Formula & Case & Theory & H–Cl separation at the saddle point for the bond that forms [angstrom] & Si–Ge separation at the saddle point for the bond that forms [angstrom] & Ge–H separation at the saddle point for the bond that breaks [angstrom] & Si–Cl separation at the saddle point for the bond that breaks [angstrom] & Lower limit on the imaginary-mode wavenumber at the TS [1/cm] \\
\hline
Ge(100)-(2×1), with one H on each dimer atom & reaction Ge-H* + SiHCl3 → Ge-SiHCl2* + HCl, 1.28 nm² cell & r²SCAN+rVV10 & 1.89 & 2.78 & 1.85 & 2.87 & 556 \\